Simulation summary

According to r2SCAN+D3(BJ)-ATM, the (010) facet of Ba2SrWO6 (C2/m, no. 12) (6.0 Å thin film) has an ionization energy of 4.58 eV.

According to r²SCAN, CuAu3In5Sn3 (Cm, no. 8) has an energy of formation of -0.17 eV/atom.

According to GGA-PBEsol, the (110) facet of NiBiO4 (I41md, no. 109) (9.5 Å thin film) has a net moment of 0.15 μB/atom.

According to rVV10, Au substituting for Zn (site 2 of 3) in BaZn5 (Cmcm) (1 in 20) (remark: doubtful: it includes the strain energy of another functional's geometry) has a substitution energy of -0.47 eV.

According to OFR2, F(i)^0 in CrMn3S6 (R-3, no. 148) (30-atom host supercell, chemical potentials taken from the elemental phases) (remark: doubtful: it includes the strain energy of another functional's geometry) has a defect formation energy of 0.04 eV.

At the WC level, Ti3Ge2 (P4/mbm, no. 127) (remark: doubtful: it includes the strain energy of another functional's geometry) shows an energy of formation of -0.71 eV/atom.

According to GGA-PBEsol, Sn(Pt)^0 (site 2 of 2) in La5Pt2Sn (Fmmm, no. 69) (32-atom host supercell, chemical potentials taken from the elemental phases) has a defect formation energy of 0.92 eV.

At the LDA level, a 2D form of 1T-hafnium ditelluride (layer count 2) shows a calculated band gap of 0.00 eV.